Simulation summary

We ran r2SCAN on tungsten diffusion along the [001]-tilt Σ13 (510) symmetric grain boundary in bcc Mo (remark: this method missed its lab check) and found that its ΔE for moving the solute from its most stable bulk Mo site to the segregation site (negative = downhill) is 0.00 eV.
When an O atom (bonded to 1 In, 1 Ga and 1 Zn; 3.78 Å from the defect) at an O vacancy (charge 0; the missing O was bonded to 3 In; nearest metals In at 1.9 Å, In at 1.9 Å, In at 2.3 Å, Zn at 3.5 Å and Zn at 3.5 Å) in amorphous In-Ga-Zn oxide (In:Ga:Zn = 3:1:2) is calculated with r2SCAN (remark: such values missed their lab check; a learned potential made the glass), the electric quadrupole coupling constant C_Q of the O-17 nucleus is 3.93 MHz and the asymmetry ηQ of the quadrupole coupling tensor is 0.59.
We ran HSE06 on a H_{i} center in zinc telluride (overall spin moment 0 μB when the defect charge is +1, 1 μB when it is 0) (remark: one charge is never the lowest (negative U)) and found that its ΔQ (+1/0) is 4.46 amu^½ Å and its max. atomic displacement, +1/0 is 0.35 Å.
When the reaction O-H* + Zr(NMe2)4 → O-Zr(NMe2)3* + HNMe2 (first ligand exchange) on a-HfO2 surface, OH coverage 6.7 nm⁻² (1.19 nm² supercell) is calculated with r2SCAN+rVV10 (remark: not checked against measurements; one patch of a glass that a learned potential made), the precursor-state adsorption energy before reaction (negative = bound) is -2.20 eV, the net reaction energy including product desorption, from separated reactants to separated products is -1.92 eV, the ΔE_rxn from the separated reactants to the separated products, at the most favourable site found is -2.35 eV, the reaction energy excluding product desorption (separated reactants to adsorbed products) is -2.74 eV and the desorption energy of the gas-phase product is 0.82 eV.
We ran G0W0@ωB97X-D3(BJ)//ωB97X-D3(BJ) on gaseous PMe2(OtBu) (name: (tert-butoxy)dimethylphosphine) and found that its binding energy of occupied level 1, counted from the highest, with levels of like energy grouped is 8.5 eV, its binding energy of occupied level 2, counted from the highest, with levels of like energy grouped is 10.0 eV, its binding energy of occupied level 3, counted from the highest, with levels of like energy grouped is 11.5 eV, its binding energy of occupied level 4, counted from the highest, with levels of like energy grouped is 11.9 eV, its binding energy of occupied level 5, counted from the highest, with levels of like energy grouped is 12.7 eV and its binding energy of occupied level 6, counted from the highest, with levels of like energy grouped is 13.1 eV.
When HCl-covered Cu2O(111) (14.5 HCl/nm², initially bare) (1.24 nm² supercell) is calculated with r2SCAN+rVV10 (remark: a rebuilt layer, which a real surface needn't reach; from a provisional projection), the mean ICOHP of the intact back bonds to Cu, O before the modification (surface Cu bonded to 1 Cl of the added atoms) is -1.07 eV and the mean ICOHP of the intact back bonds to Cu, O after the modification (surface Cu bonded to 1 Cl of the added atoms) is -1.09 eV.
When the gas-phase ligand exchange NbCl5 + GeH4 → NbHCl4 + GeH3Cl is calculated with transition-state theory with Eckart tunneling on r2SCAN-D4//ωB97X-D3(BJ) (remark: not checked against measurements), the log10(k∞/cm³ molecule⁻¹ s⁻¹) at 100 °C is -26.1, the log10(k∞/cm³ molecule⁻¹ s⁻¹) at 200 °C is -23.3, the log10(k∞/cm³ molecule⁻¹ s⁻¹) at 300 °C is -21.5 and the log10(k∞/cm³ molecule⁻¹ s⁻¹) at 400 °C is -20.1.
When a gain peak (mostly the umbrella of CH3 bonded to Si) in the infrared difference spectrum (after less before, reacting groups only, field normal to the surface, 20 cm-1 line width) of the step SiH3CH3(g) → SiH2CH3* + H* (at two bonded surface atoms (bare Si and bare Si)) on otherwise H-covered Si(110) (1.3 nm² cell) is calculated with r2SCAN+rVV10 (remark: not checked against measurements; the product may have lower forms), the gain in integrated IR intensity per cell, taken as that of one line of matching height is 3.2 km/mol.
When monoclinic (P21/c) HfO2 with Mg on 3.12% of the cation sites and Nb on 6.25% of the cation sites (stress-free, one quasi-random Hf29Nb2MgO64 cell) is calculated with PBEsol (remark: not checked against measurements), the shortest pseudocubic lattice parameter is 5.084 Å, the intermediate pseudocubic lattice constant is 5.163 Å and the max(apc, bpc, cpc) is 5.264 Å.
We ran RPBE on r2SCAN geometries on an In_{Nb} center in Nb4N3 (I4/mmm, No. 139) (most stable of the symmetry-inequivalent sites, chemical-potential limits from the pure elements or the onset of spontaneous vacancies, other compounds neglected) (remark: not checked against measurements) and found that its dissolution energy of In from bulk In (Nb-rich) is 3.52 eV and its dissolution energy of In from bulk In (N-rich) is 2.14 eV.
We ran PBEsol on Sn-substituted Pca2₁ HfO2, 6.25% of cation sites ((001) film, 0% epitaxial strain, one Hf30Sn2O64 SQS supercell) (remark: not checked against measurements) and found that its calculated band-gap energy (counting any defect levels) is 3.8 eV.
When an In atom (with a share of the trapped electrons; neighbours O at 2.10, 2.14 and 2.15 Å; nearest metal Zn at 2.63 Å; 2.47 Å from the defect) at interstitial H (charge -1; as a hydroxyl; nearest metals Zn at 2.4 Å, In at 2.5 Å, Zn at 2.7 Å, In at 2.8 Å and In at 3.0 Å) in amorphous In-Ga-Zn oxide (In:Ga:Zn = 4:1:1) is calculated with HSE06 ΔSCF on r2SCAN geometries (remark: not checked against measurements; a learned potential made the glass; it may ionize in a larger cell; metals trap two of the electrons, and in HSE06 such forms are almost never as stable as charge +1; without the cell's charged background, about 0.2 eV higher per unit of positive charge), the In 3d binding energy relative to the average for indium in the defect-free film is -0.69 eV.
When the 14 non-hydroxyl O atoms (those within 4 Å of the defect) at interstitial H (charge +1; as a hydroxyl; nearest metals Ga at 2.5 Å, Ga at 2.6 Å, Ga at 2.6 Å, Ga at 2.7 Å and Ga at 3.3 Å) in a-GaZnO (Ga:Zn = 5:1) is calculated with r2SCAN (remark: not checked against measurements; a learned potential made the glass; includes a lasting rearrangement of the glass; without the cell's charged background, about 0.2 eV higher per unit of positive charge), the site-averaged initial-state O 1s CLBE shift relative to the same sites without the defect is -0.03 eV.
We ran r2SCAN on Ta on Zr's site next to interstitial O in monoclinic ZrO2 (P21/c) (charge -1) (remark: such values missed their lab check) and found that its initial-state shift in O 1s core-electron binding energy (ΔCEBE) from its perfect-crystal value, for a single atom 3.1 Å from the defect center is -0.18 eV, its O 1s BE shift vs. the defect-free crystal in the initial-state approximation (single atom 3.2 Å from the defect centre, 3rd highest in value of 3 environments at this distance) is -0.27 eV, its initial-state O 1s core-level shift (ΔBE) from pristine bulk for one atom in the shell 3.2 Å from the defect center, ranked 2nd of the shell's 3 site classes by decreasing value is -0.17 eV, its initial-state O 1s ΔBE referenced to the defect-free host (1 atom, distance to defect center 3.2 Å, algebraic maximum over 3 nonequivalent sites at that distance) is -0.11 eV, its initial-state shift in O 1s core-electron binding energy (ΔCEBE) from its perfect-crystal value, for a single atom 3.3 Å from the defect center is -0.22 eV and its O 1s binding energy shift from the defect-free crystal in the initial-state approximation, for one atom 3.5 Å from the defect centre (lower value of 2 site types at this distance) is -0.32 eV.
When a Hf_{Ni} center in nickel monosilicide (Pnma, No. 62) (chemical potentials bounded by the elemental phases or spontaneous vacancy formation, competing compounds not considered) is calculated with RPBE on r2SCAN geometries (remark: not checked against measurements), the dissolution energy of Hf from bulk Hf (Ni-rich) is 2.08 eV and the dissolution energy of Hf from bulk Hf (Si-rich) is 1.15 eV.
We ran ωB97M-V//r2SCAN+rVV10 on the reaction O-Zr(NEtMe)3* + OH → O-Zr(NEtMe)2(OH)* + NEtMe (ligand's substitution by a radical; following O-H* + Zr(NEtMe)4 → O-Zr(NEtMe)3* + HNEtMe; the grafted Zr is bonded to one O and one OH of the surface) on silanol-terminated SiO2(101) in the α-cristobalite structure, αOH = 4.9 OH/nm² (single silanols only) (1.63 nm² supercell) (remark: not checked against measurements) and found that its net reaction energy including product desorption, from separated reactants to separated products is -1.64 eV.
We ran r2SCAN ΔSCF on a metal with a share of the trapped electrons at an O vacancy (charge 0) in amorphous mixed oxide of indium, gallium and zinc in the atomic proportions 1:1:4 (remark: not checked against measurements; a learned potential made the glass; some sites include a lasting rearrangement of the glass) and found that its Ga 2p ⟨ΔEb⟩ over 12 Ga sites (zero at the mean Ga binding energy of the film without defects) is -0.31 eV, its minimum Ga 2p core-level binding-energy shift over 12 Ga sites (relative to the Ga mean in the defect-free film) is -0.62 eV, its ΔBE(Ga 2p) relative to the Ga mean in the defect-free film (max of 12 Ga sites) is 0.00 eV and its 1σ of the Ga 2p CLS (N = 12 sites with Ga as that atom) is 0.16 eV.
We ran PBE0-D3(BJ)//ωB97X-D3(BJ) on the gas-phase ligand exchange TaH3Cp2 + Al(CH3)3 → TaH2(CH3)Cp2 + AlH(CH3)2 (remark: not checked against measurements) and found that its enthalpy of the singlet transition state relative to the separated reactants at 298 K is 104.1 kJ/mol.
When an O atom (bonded to 3 In and 1 Ga; 3.18 Å from the defect) at two interstitial H from a split H2 (charge 0; as one H on metal and a hydroxyl; the metals nearest to either H are In at 1.8 Å, Ga at 2.6 Å, In at 2.7 Å, In at 2.7 Å and In at 2.8 Å) in amorphous In-Ga oxide (In:Ga = 2:1) is calculated with r2SCAN (remark: not checked against measurements; a learned potential made the glass; with the core hole its sign may differ), the initial-state O 1s binding energy relative to the average for oxygen in the defect-free film is 0.58 eV and the initial-state O 1s core-level shift (CLS) from the same atom's binding energy in the pristine structure is -0.01 eV.
When a short-circuited Pt(111)/wurtzite Al0.67Sc0.33N(0001)/Pt(111) capacitor (8 cation planes thick, ordered alloy with zigzag chains of the rarer cation, fcc Pt strained to fit the film, single domain, with 1/3 F added for each outermost cation at its top interface, polarized away from the top interface) is calculated with PBEsol with a finer k-mesh on r2SCAN+rVV10 geometries (remark: not checked against measurements; an interface reacted; includes any change in the interface's reconstruction), the energy change from the stoichiometric interface (relative to F2 at 0 K, uncorrected) is -2.20 eV per F added.
When the gas-phase dissociative ionization e⁻ + Ru(acac)2(cod) → Ru(acac)2 + cod⁺ + 2 e⁻ (acac: acetylacetonato, cod: 1,5-cyclooctadiene) is calculated with ωB97M-V//ωB97X-D3(BJ) (remark: not checked against measurements), the thermochemical reaction threshold ΔE(0 K) is 10.79 eV.
We ran r2SCAN+rVV10//rev-vdW-DF2 on the reaction Ru(EtCp)2(g) + Al(CH3)3(g) → RuAl(s) + 14/3 CH3CCH(g) + 11/12 C2H4(g) + 7/6 CH4(g) (remark: this method missed its lab check, putting depositions too far uphill) and found that its reaction energy from total electronic energies is 7.74 eV, its reaction free energy ΔG(T = 200 °C, pi = 1 bar for each gas) is 3.58 eV, its reaction free energy ΔG(T = 300 °C, pi = 1 bar for each gas) is 2.79 eV and its reaction free energy ΔG(T = 400 °C, pi = 1 bar for each gas) is 2.02 eV.
When an O atom (neighbours In at 2.16 Å (which has 5 O), In at 2.21 Å (5 O), In at 2.32 Å (5 O), Zn at 2.48 Å (5 O); 1.65 Å from the defect) at an O vacancy (charge +2; the missing O was bonded to 3 In and 1 Zn; nearest metals In at 2.0 Å, Zn at 2.3 Å, In at 2.4 Å, In at 2.7 Å and In at 3.5 Å) in amorphous In-Zn oxide (In:Zn = 1:3) (1 eV broadening, energy scale calibrated to ZnO's measured peak) is calculated with r2SCAN with half a core hole (remark: such values missed their lab check; a learned potential made the glass; includes a lasting rearrangement of the glass), the O K-edge absorption threshold (taken at a cross-section of 0.25 Mb) is 530.69 eV, the intensity-weighted mean energy of the O K-edge absorption (528–548 eV) is 537.48 eV, the O K-edge XANES peak energy (peak 1 of 3) is 532.2 eV, the photon energy of O K-edge absorption peak 2 of 3 is 534.8 eV and the energy of the 3rd of 3 peaks in the O K-edge XAS spectrum is 537.9 eV.
We ran r2SCAN on an O atom (bonded to 1 Ga and 3 Zn; 2.76 Å from the defect) at an O vacancy (charge 0; the missing O was bonded to 2 Ga and 1 Zn; nearest metals Ga at 1.0 Å, Ga at 2.0 Å, Zn at 2.4 Å, Zn at 3.1 Å and Zn at 3.6 Å) in amorphous mixed oxide of indium, gallium and zinc in the atomic proportions 1:3:6 (remark: such values missed their lab check; a learned potential made the glass; the sign means little, as η is near 1) and found that its electric quadrupole coupling constant C_Q of the O-17 nucleus is -1.27 MHz and its asymmetry ηQ of the quadrupole coupling tensor is 0.95.
We ran harmonic transition-state theory on rev-vdW-DF2 on Al(CH3)3* → Al(CH3)2* + CH3* on Rh(211) precovered with 5.6 Cl atoms/nm² (supercell area of 1.07 nm²) (remark: this method missed its lab check on clean surfaces' barriers; a bond is so stretched that an adsorbate may be little more than its pieces; an adsorbed state may be short-lived; it may split as it lands; the saddle has no imaginary mode on a rigid slab; the layer rearranges into a higher form than its reference, and a lower one may exist; may be too fast, as any rise to the separated fragments isn't counted) and found that its log10 of the forward rate coefficient in s⁻¹ at 200 °C is 12.0, its log10 of the forward rate coefficient in s⁻¹ at 300 °C is 12.1 and its log10 of the forward rate coefficient in s⁻¹ at 400 °C is 12.2.
When a Fe_{i} center in aluminium nitride (charge state +3, 1 unpaired electron, free-carrier scattering neglected, defect concentration 1×10²⁰ cm⁻³, directionally averaged) is calculated with HSE06 (partly with r2SCAN force constants) + T-matrix and Boltzmann transport (remark: the same calculation in r2SCAN missed its lab check on dopants that give free carriers; the defect's scattering is probably a little low; leaves out scattering by the defect's spin or reorientation), the κ_lat(200 K) is 228 W/m·K, the κ_lat(400 K) is 117 W/m·K and the κ_lat(600 K) is 83.1 W/m·K.
When a Rh_{i} center in gallium monoarsenide (overall spin moment 1 μB when the defect charge is 0, 0 μB when it is -1) is calculated with r2SCAN, the ΔQ (0/-1) is 7.58 amu^½ Å and the max. atomic displacement, 0/-1 is 0.66 Å.
We ran ωB97M-V/SMD//B3LYP-D4 on the NH3-facilitated reaction of water with Si(SiH3)2F-SiH3 (a silicon cluster model) that breaks the Si–Si bond in aqueous solution (explicit solvation by 3 further H2O, 1 mol dm⁻³ etchant, by an associative mechanism) (remark: this method missed its lab check) and found that its electronic energy change from the isolated reactants to the product complex is -131.6 kJ/mol.
We ran HSE06 on a Hg_{Ga} center in gallium mononitride (charge +1, spin 1, about Cs symmetry, nucleus: N with 3 Ga at 1.91 to 1.95 Å and 1 Hg at 2.12 Å, 3.57 Å from the atom with the most spin, mean of 2 alike) and found that its p-projected spin magnetization within the atom's PAW sphere is 0.116 electrons.
When an In_{Ta} center in tantalum(IV) carbide (Fm-3m, No. 225) is calculated with PBEsol on r2SCAN geometries (remark: not checked against measurements), the In impurity formation energy, referenced to bulk In and bulk Ta is 5.29 eV.
When the bound Ar–vacancy pair, with the vacancy on the Pt site, in platinum dialuminide (Fm-3m, No. 225) (nearest neighbors of Ar: 8 Al) is calculated with r2SCAN+rVV10 on rescaled r2SCAN geometries (remark: not checked against measurements; the lowest interstitial has a host atom off its site, which may take a high barrier to reach; in the undisturbed crystal it would dissolve less, bind to vacancies much more strongly and perhaps move faster), the ZPE-uncorrected E_bind(Ar_i–vacancy) with attraction taken as positive is 2.06 eV and the Eb(Ar–vacancy) for interstitial Ar (positive = bound, incl. r²SCAN ZPE) is 2.06 eV.
We ran LC-ωPBE-D3(BJ)/SMD//B3LYP-D4 on the aqueous cleavage of the Ge-O bond of Ge(GeH3)(OH)2-OGeH3 (a cluster model of germanium's native oxide) by water (3 further explicit waters, in pure water, associative path) (remark: this method missed its lab check; the change with temperature is unreliable) and found that its log10(k_Eyring/s⁻¹) per bond at 80 °C in pure water is -2.3 and its log10(k_Eyring/s⁻¹) per bond at 160 °C in pure water is -1.4.